Compound, Symmetry, System, Theory, Remark, Result, experimental value
triclinic Hf₃Ta₃BC₅, P1, -, PBEsol, -, lattice constant a 3.205 Å; lattice constant b 6.431 Å; length of lattice vector c 7.173 Å, -
monoclinic ordered Ga₀.₂₅Al₀.₇₅N, Pm, -, PBEsol, -, lattice constant a 5.417 Å; lattice constant b 3.130 Å; length of lattice vector c 10.09 Å; density ρ 4.014 g/cm^3; ⟨dNN⟩ 1.897 Å; lattice angle β of the conventional cell 90.00 deg, -
γ-indium monoselenide, -, "Ga_In center (site 1 of 2), 1 of 14 replaced", PBE+D3(BJ), -, "lattice constant a 4.002 Å; length of lattice vector c 24.92 Å; doped-site bond distance d_avg, averaged over the 4 nearest neighbours 2.531 Å; atomic volume change ΔΩ/Ω0 -1.093 %", -
monoclinic Al₃B₅As₈, Cm, "Si_B center (site 1 of 5), 10% Si doping", r2SCAN, -, "lattice constant a 12.83 Å; lattice constant b 3.614 Å; length of lattice vector c 12.31 Å; doped-site bond distance d_avg, averaged over the 4 nearest neighbours 2.326 Å; atomic volume change ΔΩ/Ω0 2.607 %", -
orthorhombic InGaAsSb, Pmm2, "-2.4% (100) epitaxial strain, {100} in tetragonal indexing", PBEsol, -, lattice constant a 4.223 Å; lattice constant b 4.367 Å; length of lattice vector c 5.977 Å, -
rhombohedral InAlO₃, R3c, "Si_Al center, 1 of 8 replaced", PBEsol, -, "lattice constant a 5.160 Å; length of lattice vector c 13.24 Å; doped-site bond distance d_avg, averaged over the 6 nearest neighbours 1.833 Å; atomic volume change ΔΩ/Ω0 -0.359 %", -
trigonal MnNbAs₂, P3̄m1, -, PBE, -, lattice constant a 3.568 Å; length of lattice vector c 6.122 Å; density ρ 7.323 g/cm^3; ⟨dNN⟩ 2.530 Å; shortest interatomic distance 2.492 Å, -
trigonal In₂AlSb₂As, P3m1, -, PBEsol, -, lattice constant a 4.427 Å; length of lattice vector c 10.85 Å; density ρ 5.185 g/cm^3; ⟨dNN⟩ 2.660 Å; shortest interatomic distance 2.630 Å, -
vanadium dioxide(R), -, -, PBEsol, doubtful, lattice constant a 4.562 Å; length of lattice vector c 2.738 Å; density ρ 4.834 g/cm^3; ⟨dNN⟩ 1.892 Å; shortest interatomic distance 1.892 Å, "a = 4.555, c = 2.851 Å (rutile, metallic phase, above transition temperature), density = 4.65 g/cm³ (C4 (rutile type))"
orthorhombic CoFe, Cmmm, -, PBEsol, -, lattice constant a 2.779 Å; lattice constant b 3.990 Å; length of lattice vector c 3.945 Å; density ρ 8.714 g/cm^3; ⟨dNN⟩ 2.413 Å; shortest interatomic distance 2.413 Å, "CoFe (phase not stated): density = 8.3 g/cm³ (Permendur, nominal 50% Co)"
rhombohedral Ti₄NbN₅, R3̄m, "O_N center (site 2 of 3), 6.67% O doping", PBE, -, "lattice constant a 3.024 Å; length of lattice vector c 37.41 Å; doped-site bond distance d_avg, averaged over the 6 nearest neighbours 2.243 Å; atomic volume change ΔΩ/Ω0 0.460 %", -
monoclinic yttrium niobate, P2/c, -, PBEsol, -, lattice constant a 5.087 Å; lattice constant b 5.389 Å; length of lattice vector c 5.278 Å, -
trigonal ordered SnS₀.₅Se₁.₅, P3m1, "Nb_Sn center (next to 6 Se), 1 of 8 replaced", PBE+D3(BJ), -, "lattice constant a 3.792 Å; length of lattice vector c 11.73 Å; doped-site bond distance d_avg, averaged over the 6 nearest neighbours 2.610 Å; atomic volume change ΔΩ/Ω0 -1.897 %", -
monoclinic HfZr₃C₂N₂, Cm, "S_N center (next to 1 Hf and 5 Zr), 12.5% S doping", PBE, -, "lattice constant a 10.98 Å; lattice constant b 3.311 Å; length of lattice vector c 5.737 Å; doped-site bond distance d_avg, averaged over the 6 nearest neighbours 2.496 Å; atomic volume change ΔΩ/Ω0 2.808 %", -
cubic Hf₃NbN₄, Pm3̄m, "Zr_Hf center, 1 of 12 replaced", PBE, -, "lattice constant a 4.517 Å; doped-site bond distance d_avg, averaged over the 6 nearest neighbours 2.291 Å; atomic volume change ΔΩ/Ω0 0.229 %", -
trigonal selenium, P3₁21, "Cl_Se center, 3.7% Cl doping", PBE+D3(BJ), -, "lattice constant a 4.101 Å; length of lattice vector c 5.091 Å; doped-site bond distance d_avg, averaged over the 2 nearest neighbours 2.758 Å; atomic volume change ΔΩ/Ω0 1.322 %", -
zinc-blende Si₀.₅Ge₀.₅, -, "Sn_Ge center, 1 of 16 replaced", PBE, -, "lattice constant a 5.640 Å; doped-site bond distance d_avg, averaged over the 4 nearest neighbours 2.570 Å; atomic volume change ΔΩ/Ω0 1.516 %", -
TiOsP, P31m, -, r2SCAN, -, lattice constant a 6.232 Å; length of lattice vector c 3.715 Å, -
trigonal HfTi₄S₃Se₇, P3m1, "P_S center (site 3 of 3), 11.1% P doping", r²SCAN+D3(BJ), -, "lattice constant a 3.548 Å; length of lattice vector c 29.49 Å; doped-site bond distance d_avg, averaged over the 3 nearest neighbours 2.418 Å; atomic volume change ΔΩ/Ω0 -0.997 %", -
trigonal Co₂NiSi₆, P3̄m1, "In_Si center (next to 1 Co and 3 Ni), 16.7% In doping", PBE, doubtful, "lattice constant a 3.811 Å; length of lattice vector c 10.23 Å; doped-site bond distance d_avg, averaged over the 4 nearest neighbours 2.635 Å", -
monoclinic zirconium trisulfide, P2₁/m, "vanadium on the zirconium site, doped with 12.5% vanadium and biaxially strained by +2% in the (001) plane", rVV10, -, "lattice constant a 5.290 Å; lattice constant b 3.746 Å; length of lattice vector c 8.884 Å; doped-site bond distance d_avg, averaged over the 8 nearest neighbours 2.569 Å; atomic volume change ΔΩ/Ω0 -0.595 %", -
2H-WTe2, P63/mmc, "In substituting for W, 1 in 8", rev-vdW-DF2, -, "lattice constant a 3.550 Å; length of lattice vector c 14.57 Å; doped-site bond distance d_avg, averaged over the 6 nearest neighbours 2.964 Å; atomic volume change ΔΩ/Ω0 4.102 %", -
tetrataenite (NiFe), -, -, PBEsol, -, lattice constant a 2.474 Å; length of lattice vector c 3.524 Å, "a = 2.533, c = 3.582 Å (tetrataenite, X-ray diffraction)"
tetragonal Ni₆InAs, P4/mmm, "Hg_In center, 1 of 4 replaced", PBEsol, -, "lattice constant a 3.618 Å; length of lattice vector c 7.194 Å; doped-site bond distance d_avg, averaged over the 12 nearest neighbours 2.622 Å; atomic volume change ΔΩ/Ω0 0.264 %", -